Al3As2Sb (P3m1), uniaxial strain ∥ [1-100]: -1.5%; SevenNet-l3i5 (machine-learned potential); total energy per atom referenced to zero strain 1.303 meV per atom; applied uniaxial stress (σ > 0 for tension) -1.076 GPa
Cu12GeSiSn2 (Fmm2), -3% equibiaxial strain in (010); MACE-MPA-0 (machine-learned potential); total energy per atom referenced to zero strain 8.373 meV per atom; direction-averaged in-plane stress σip (positive for tension) -2.881 GPa
magnesium gallium aluminum oxide MgGaAlO4 (Imma), +3% equibiaxial strain in (001); PET-OMAD-S (machine-learned potential); total energy per atom referenced to zero strain 11.56 meV per atom; direction-averaged in-plane stress σip (positive for tension) 5.738 GPa
Cd3HgS2Se2 (P3m1), +2% biaxial (0001) strain at constant perpendicular cell length; PBEsol; total energy per atom referenced to zero strain 7.340 meV per atom; direction-averaged in-plane stress σip (positive for tension) 2.325 GPa
lithium niobite (LiNbO2), +2% biaxial (11-20) strain at constant perpendicular cell length; PET-MAD-S 1.6 (machine-learned potential); total energy per atom referenced to zero strain 7.387 meV per atom; direction-averaged in-plane stress σip (positive for tension) 5.910 GPa
intermetallic Ru5Ir (P-6m2), uniaxial strain ∥ [1-100]: +1.6%; PBEsol; total energy per atom referenced to zero strain 5.216 meV per atom; applied uniaxial stress (σ > 0 for tension) 8.284 GPa
AlGaB4N6 (Pm), -3% biaxial strain in the (001) plane; r2SCAN; total energy per atom referenced to zero strain 30.97 meV per atom; direction-averaged in-plane stress σip (positive for tension) -22.84 GPa
intermetallic MnFeCo3Ni3 (P4mm), uniaxial strain ∥ [001]: +4.5%; CHGNet 0.3.0 (machine-learned potential); total energy per atom referenced to zero strain 3.326 meV per atom; applied uniaxial stress (σ > 0 for tension) 2.042 GPa
Ge5Si3 (P3m1), uniaxial strain ∥ [11-20]: -2.4%; PBEsol; total energy per atom referenced to zero strain 5.646 meV per atom; applied uniaxial stress (σ > 0 for tension) -3.371 GPa
SnGe3 (R3m), -1% biaxial strain in the (11-20) plane; PET-MAD-S 1.6 (machine-learned potential); total energy per atom referenced to zero strain 1.572 meV per atom; direction-averaged in-plane stress σip (positive for tension) -1.007 GPa
WMoSe4 (Pmmn), +1% uniaxial strain along [010]; PBE+D3(BJ); total energy per atom referenced to zero strain 0.375 meV per atom; applied uniaxial stress (σ > 0 for tension) 0.592 GPa
magnesium zinc oxide MgZn5O6 (Cm), -1.6% equibiaxial strain in (001); rigid-ion Morse (force field); total energy per atom referenced to zero strain 3.202 meV per atom; direction-averaged in-plane stress σip (positive for tension) -2.774 GPa
AgAsClIn (P3m1), +2% equibiaxial strain in (0001); r2SCAN+rVV10; total energy per atom referenced to zero strain 5.279 meV per atom; direction-averaged in-plane stress σip (positive for tension) 1.568 GPa
GeSi3O8 (Immm), +1.5% biaxial strain in the (001) plane; RPBE+D3; total energy per atom referenced to zero strain 7.953 meV per atom; direction-averaged in-plane stress σip (positive for tension) 10.80 GPa
barium zirconium titanium oxide Ba3ZrTi2O9 (P4/mmm), +4.5% shear deformation between [100] and [001]; r2SCAN; total energy per atom referenced to zero strain 9.646 meV per atom; shearing stress (τ) 5.116 GPa
cesium strontium bromide (CsSrBr3) (Pnma), +3% biaxial (001) strain at constant perpendicular cell length; PBE; total energy per atom referenced to zero strain 7.735 meV per atom; direction-averaged in-plane stress σip (positive for tension) 0.965 GPa
wurtzite indium(III) nitride (P6_3mc), uniaxial strain ∥ [0001]: +0.8%; SevenNet-0 (machine-learned potential); total energy per atom referenced to zero strain 0.487 meV per atom; applied uniaxial stress (σ > 0 for tension) 1.221 GPa
GeSi3 (P-6m2), +1.5% equibiaxial strain in (11-20); GFN1-xTB (tight binding); total energy per atom referenced to zero strain 4.998 meV per atom; direction-averaged in-plane stress σip (positive for tension) 2.315 GPa
Al6Se5S, sheet, +2% biaxial strain in its plane; PBEsol; total energy per atom referenced to zero strain 6.240 meV per atom; mean normal membrane stress (tension positive) 1.774 N/m
BiCdSbSn (Pmm2), -2% equibiaxial strain in (100); rev-vdW-DF2 (remark: doubtful); total energy per atom referenced to zero strain 3.364 meV per atom
perovskite sodium zinc fluoride, +1.5% equibiaxial strain in (001); r2SCAN; total energy per atom referenced to zero strain 1.842 meV per atom; direction-averaged in-plane stress σip (positive for tension) 1.891 GPa
Se2Te2VZr, two-dimensional (2D) nanosheet, biaxial strain ε∥ = +2.4%; PET-OMat-S (machine-learned potential); total energy per atom referenced to zero strain 7.916 meV per atom; mean normal membrane stress (tension positive) 1.288 N/m
SnPb4SSe4 (I4mm), +1% uniaxial strain along [100], other dimensions held; rev-vdW-DF2; total energy per atom referenced to zero strain 0.709 meV per atom; applied uniaxial stress (σ > 0 for tension) 0.841 GPa
intermetallic FePtPdNi (Cmmm), +0.75% equibiaxial strain in (001); EAM (force field); total energy per atom referenced to zero strain 1.173 meV per atom; direction-averaged in-plane stress σip (positive for tension) 1.956 GPa